First-principles data

- Hf(NMe2)4 adsorbed on fluorinated rutile GeO2(110), with 5.6 terminal F and 5.6 bridging F per nm², not dissociated, surface concentration 0.93E14 cm-2: r2SCAN+rVV10 (remark: the gap nearly closes, so it's sensitive to the cell and method; a lower structure may have been missed) minimum Hf-F distance between adsorbate Hf and surface F 2.18 Å, largest Hf-N bond length change upon adsorption 0.329 Å